Simulation summary

We ran r2SCAN on the complex formed by Ga-site Sc and a missing N atom in gallium(III) nitride (GaN) (energetically preferred configuration in each charge state) (remark: the spin is unsure; not checked against measurements) and found that its relaxation volume of the defect with charge -1, electron chemical potential at the VBM is 3.3 Å3, its Ω_rel for q = -1 with E_F at the conduction-band minimum is -2.5 Å3, its dΔE_f/dε for (001) in-plane biaxial strain (positive in tension), q = -1, ε_F = 0 at the VBM is -16 meV/%, its lowest slope of formation energy vs. tensile strain among defect orientations, uniaxial stress along [100], charge -1, Fermi level at the valence band maximum is -35 meV/% and its formation energy change per unit tensile strain under [100] uniaxial stress, highest value over orientations, q = -1, E_F at the valence band maximum is 10 meV/%.

We ran r2SCAN on HSE06 geometries on the complex formed by Hf-site Sn and an O interstitial in m-hafnium dioxide (charge -1, spin 1/2, about C1 symmetry, nucleus: Hf with 7 O at 2.04 to 2.25 Å, 3.19 Å from the atom with the most spin) (remark: this charge is never the stable one) and found that its Voronoi spin population of the atom is -0.005 electrons.

When a shorted BaTiO3-based FeCAP (P4mm phase, (001) orientation) with Al(001) electrodes (17 cation planes thick, ending in BaO, fcc Al strained to fit the film, started as one domain, polarity named as it started) is calculated with r2SCAN+rVV10 (remark: not checked against measurements), the mean out-of-plane polar shift between the cation and anion sublattices in the bulk is 0.14 angstrom.

When randomly placed W atoms on Rh sites in Rh (Fm-3m) (2.9 per 100 lattice sites) is calculated with r2SCAN on PBEsol geometries, the density of states at the Fermi level is 1.1 states/(eV atom).